Calculated properties

formula & space group & system & theory & result & measured \\
\hline
layered hexagonal AlN & - & P63/mmc starting geometry & r2SCAN & calculated density 3.483 g/cc; average nearest-neighbour interatomic distance 1.902 angstrom; lattice parameter a 3.294 angstrom; d_min(Al–any atom) 1.902 angstrom & AlN (P63mc): density = 3.2 g/cm³ (theoretical density) \\
Mn2FeNi5 & Pmmm & - & PBEsol & calculated density 8.835 g/cc; average nearest-neighbour interatomic distance 2.474 angstrom; lattice parameter a 3.499 angstrom; cell parameter along the b axis 3.510 angstrom; lattice parameter c 7.028 angstrom; average of the 12 shortest interatomic distances from the Fe site 2.485 angstrom & - \\
rutile SnO2 & P42/mnm & - & r2SCAN & calculated density 6.902 g/cc; average nearest-neighbour interatomic distance 2.059 angstrom; lattice parameter a 4.760 angstrom; lattice parameter c 3.201 angstrom; average of the 6 shortest interatomic distances from the Sn site 2.064 angstrom & density = 6.9 g/cm³ (cassiterite, average for mineral), a = 4.74, c = 3.19 Å (rutile) \\
AlPO4 & I-42m & - & PBE+D3(BJ) & calculated density 2.768 g/cc; average nearest-neighbour interatomic distance 1.609 angstrom; lattice parameter a 5.492 angstrom; lattice parameter c 4.851 angstrom; average of the 2 shortest interatomic distances from the O site 1.697 angstrom & AlPO4 (berlinite, P3121): density = 2.64 g/cm³ \\
Sr2ZrPbO6 & P4/mmm & - & LDA & calculated density 6.657 g/cc; average nearest-neighbour interatomic distance 2.225 angstrom; lattice parameter a 5.847 angstrom; lattice parameter c 4.157 angstrom; average of the 12 shortest interatomic distances from the Sr site 2.929 angstrom & - \\
Tl2PBr & P4/mmm & - & PBEsol & calculated density 8.640 g/cc; average nearest-neighbour interatomic distance 3.197 angstrom; lattice parameter a 5.397 angstrom; lattice parameter c 3.429 angstrom; average of the 8 shortest interatomic distances from the Tl site 3.197 angstrom & - \\
In3GaO6 & R32 & - & PBEsol & calculated density 7.073 g/cc; average nearest-neighbour interatomic distance 2.053 angstrom; lattice parameter a 5.392 angstrom; lattice parameter c 28.54 angstrom & - \\
HfTi3S8 & P-4m2 & - & PBE & calculated density 4.235 g/cc; average nearest-neighbour interatomic distance 2.450 angstrom; lattice parameter a 4.268 angstrom; lattice parameter c 12.45 angstrom; average of the 4 shortest interatomic distances from the Ti site 2.435 angstrom & - \\